* bare AlN(10-10), N atom (in C6H18N3Ti; bonded to 2 C and Ti) of the adsorbed product of the step Ti(NMe2)4 → Ti(NMe2)3* + NMe2*, coverage 1.08 per nm²: r2SCAN+rVV10 (remark: the product may have lower forms) shortest N-C bond distance 1.44 Å, maximum N–C bond length 1.45 Å, N–Ti bond length 1.93 Å, height above the topmost non-hydrogen atom of the adsorbate-free surface 3.4 Å
* pristine palladium (111) substrate, N atom (bonded to 2 C and Hf, and to Pd of the surface; one of 2 alike) of intact adsorbed Hf(NMe2)4, surface coverage 0.95 nm⁻²: r2SCAN+rVV10 shortest N-C bond distance 1.46 Å, maximum N–C bond length 1.47 Å, N–Hf bond length 2.32 Å, length of the N-Pd bond to the substrate 2.09 Å, height above the topmost non-hydrogen atom of the adsorbate-free surface 2.3 Å
* bare diamond(100), with symmetric dimers (2×1), N atom (in C8H23HfN4; bonded to 2 C and Hf, and to C of the surface) of reacted Hf(NMe2)4 (split into C8H23HfN4 (on C) and H (on C)), coverage 0.99 per nm²: r2SCAN+rVV10 (remark: other products may be lower) shortest N-C bond distance 1.46 Å, maximum N–C bond length 1.52 Å, N–Hf bond length 2.58 Å, length of the N-C bond to the substrate 1.51 Å, height above the topmost non-hydrogen atom of the adsorbate-free surface 1.5 Å
* wurtzite (B4) ZnO with a bare (10-10) surface, N atom (in C6H14N; bonded to 2 C, and to 2 Zn of the surface) of the adsorbed product of the step SiH3* → SiH2* + H* (earlier: SiH3(NiPr2) dissociates at its bond to NiPr2), surface coverage 0.75 nm⁻²: r2SCAN+rVV10 (remark: the product may have lower forms) shortest N-C bond distance 1.49 Å, maximum N–C bond length 1.50 Å, distance from N to the nearest surface Zn atom 2.04 Å, longest adsorbate–surface N–Zn bond 2.11 Å, height above the topmost non-hydrogen atom of the adsorbate-free surface 1.7 Å